Sc2TeO6 [P4_2/mnm, no. 136], antimony-on-tellurium substitution | hybrid DFT (HSE06) (remark: further charges may be stable) | transition level above valence band (0/-1) 0.32 eV | transition level below conduction band (0/-1) 4.02 eV
NiSrF6 [R-3m, no. 166], yttrium-on-strontium substitution | hybrid DFT (HSE06) (remark: further charges may be stable) | transition level above valence band (+1/0) 2.25 eV | transition level below conduction band (+1/0) 1.68 eV
Rh, Ru in dilute solid solution | DFT (r2SCAN) (remark: it replaces Rh) | heat of solution from its element 0.05 eV | heat of solution at saturation 0.07 eV | change of volume -0.2 Å³ per solute atom | strongest binding with a neighbouring vacancy -0.06 eV
(110)-oriented MoLaO4 surface [C2/c, no. 15], top layer La, then O | r2SCAN+U | surface energy 0.96 J/m2